Simulation summary

DFT-HSE06 run on Bi2CuO2Br3 (Cmcm) finished: calculated least direct gap = 1.98 eV, calculated band gap with spin-orbit coupling = 1.10 eV
DFT-PBEsol run on Tl2BaHgF6 (R3) finished: calculated least direct gap = 2.97 eV